Calculated properties

compound; space group; case; theory; remark; result
ZnCs4Cl6; Im-3m; -; LDA; doubtful: it includes the strain energy of another functional's geometry; formation energy -1.87 eV atom⁻¹
AlGa5In2P8; P3m1; +3% uniaxial deformation along [1-100], cell otherwise fixed; PET-OMAD-S (machine-learned potential); -; "energy relative to the unstrained structure 7.463 meV atom⁻¹; uniaxial stress σ (positive in tension) 3.651 GPa"
Nb2Se3Te; -; atomically thin sheet, in-plane strain: +2%, biaxial; r²SCAN; doubtful; workfunction 5.59 eV
Zn2MgO3; P6_3mc; -; GGA-PBEsol; -; "a-axis length 3.256 Å; lattice constant c 15.50 Å; mass density 4.739 g/cm³; average nearest-neighbour interatomic distance 1.973 Å; minimum distance from Zn to its nearest neighbors 1.976 Å; maximum distance from Zn to its first-shell neighbors 1.986 Å"